Computed values

AgInTeSe (I212121, orthorhombic) by r2SCAN+rVV10 -> phononic thermal conductivity κph parallel to the crystallographic a axis at 300 K from the BTE at the r2SCAN level 0.68 W/m-K, b-axis lattice thermal conductivity at 300 K from the Boltzmann transport equation with r2SCAN 0.77 W/m-K, lattice contribution to the c-axis thermal conductivity at 300 K from Boltzmann transport theory at the r2SCAN level 0.63 W/m-K, κ-weighted median phonon MFP (r2SCAN, BTE, 300 K) 12.2 nm, average LTC at 300 K excluding isotope scattering, from r2SCAN Boltzmann transport calculations 0.70 W/m-K, τ_4ph⁻¹/τ_tot⁻¹ for heat-carrying modes (r2SCAN-BTE, T = 300 K) 36.6 %
CaCd2Sb2 (10-11) (P-3m1, trigonal) by DFT-r2SCAN -> VBM depth below vacuum 4.11 eV